dehydrated a-SiO2 surface carrying free OH groups (1.4 per nm²) alongside strained, exposed Si atoms, O atom (bonded to S) of intact adsorbed MeSO3H, coverage = 0.69/nm2 / r2SCAN ΔSCF on r2SCAN+rVV10 geometries (remark: not checked against measurements; one small patch, and a learned potential made the glass; the surface is metastable, as it has a lower form; at best metastable, as a reacted form is lower) / ΔBE(O 1s) relative to gas-phase MeSO3H (O bonded to S): 0.51 eV / initial-state part of the O 1s shift (relative to O bonded to S in gaseous MeSO3H): 1.29 eV / final-state (screening) part of the O 1s shift (relative to O bonded to S in gaseous MeSO3H): -0.78 eV
amorphous indium gallium zinc oxide with an atomic ratio of In:Ga:Zn = 1:3:2, O atom (of a hydroxyl; neighbours Zn at 1.96 Å (which has 4 O), In at 2.11 Å (6 O); H at 0.985 Å; 0.98 Å from the defect) at an O vacancy holding two H (charge +2; as one H on metal and a hydroxyl; the missing O was bonded to 2 Ga and 1 Zn; nearest metals Ga at 1.7 Å, Zn at 1.9 Å, Ga at 2.5 Å, Ga at 3.1 Å and In at 3.5 Å) / LAK ΔSCF on r2SCAN geometries (remark: a learned potential made the glass; without the cell's charged background, about 0.2 eV higher per unit of positive charge) / core-electron binding energy shift ΔCEBE of O 1s from the O mean in the defect-free film: 1.17 eV
a-Al2O3/a-InGaZnO4 stack, O atom (bonded to 3 Al at 1.81 to 1.98 Å; 4.8 Å from the defect's centre; 1.0 Å into the amorphous Al2O3 from the interface) at an O vacancy (charge 0; 2.0 Å into the amorphous Al2O3 from the interface) in a stack / HSE06 ΔSCF (remark: atoms' shifts narrowly missed their lab check; one small model of the interface; includes a wider rearrangement of the stack) / O 1s chemical shift relative to the same atom in the absence of the defect: 1.17 eV
amorphous indium gallium zinc oxide with an atomic ratio of In:Ga:Zn = 1:3:6, O atom (neighbours Ga at 1.82 Å (which has 4 O), Zn at 1.97 Å (5 O), In at 2.03 Å (6 O)), pristine, quenched model 4 / LAK ΔSCF on r2SCAN geometries (remark: not checked against measurements; a learned potential made the glass) / core-electron binding energy shift ΔCEBE of O 1s from the O mean in the defect-free film: -0.22 eV
amorphous Al2O3 on amorphous SiO2, O atom (bonded to 1 Si at 1.73 Å and 2 Al at 1.83 to 1.85 Å; 4.2 Å from the defect's centre; 1.3 Å into the amorphous Al2O3 from the interface) at an O vacancy with added H (charge -1; 1.2 Å into the amorphous Al2O3 from the interface) in a stack / PBEsol ΔSCF on HSE06 geometries (remark: atoms' shifts narrowly missed their lab check; one small model of the interface; atoms move off their sites) / ΔBE(O 1s) vs. the interior mean of defect-free amorphous Al2O3: -0.44 eV / initial-state contribution to the O 1s core-level shift relative to the mean line position inside defect-free amorphous Al2O3: -0.40 eV / ΔBE(O 1s), final-state component, w.r.t. avg. BE inside defect-free a-Al2O3: -0.04 eV
a-Al2O3 (7.2 OH/nm²), O atom (in C2F3O2; bonded to C; accepting 2 H bonds from O) of reacted CF3COOH (split into C2F3O2 (on Al) and H (on O)), coverage = 0.90/nm2 / r2SCAN ΔSCF on r2SCAN+rVV10 geometries (remark: not checked against measurements; one small patch, and a learned potential made the glass; the surface is metastable, as it has a lower form; other products may be lower) / ΔBE(O 1s) vs. O bonded to C in CF3COOH(g): -1.67 eV / O 1s CLS in the initial-state approximation, relative to O bonded to C in isolated CF3COOH molecules: -0.36 eV / final-state component ΔE_final of the O 1s shift from O bonded to C in CF3COOH gas: -1.31 eV
amorphous HfO2 on amorphous InGa3Zn2O8, O atom (bonded to 2 Ga at 1.87 to 1.96 Å and 1 In at 2.24 Å; 2.7 Å from the defect's centre; 2.5 Å into the amorphous InGa3Zn2O8 from the interface) at an O vacancy (charge 0; 2.5 Å into the amorphous InGa3Zn2O8 from the interface) in a stack / r2SCAN ΔSCF on HSE06 geometries (remark: atoms' shifts narrowly missed their lab check; one small model of the interface) / ΔBE(O 1s) vs. the interior mean of defect-free amorphous InGa3Zn2O8: -0.38 eV
amorphous Al2O3 on amorphous InGaZn4O7, O atom (bonded to 1 H at 0.98 Å and 2 Zn at 1.93 to 1.97 Å; bonded to the added H; 1.2 Å into the amorphous InGaZn4O7 from the interface) at Si on Zn's site with added H (charge +1; 2.6 Å into the amorphous InGaZn4O7 from the interface) in a stack / r2SCAN ΔSCF on HSE06 geometries (remark: atoms' shifts narrowly missed their lab check; one small model of the interface; includes a wider rearrangement of the stack) / O 1s chemical shift relative to the same atom in the absence of the defect: 1.70 eV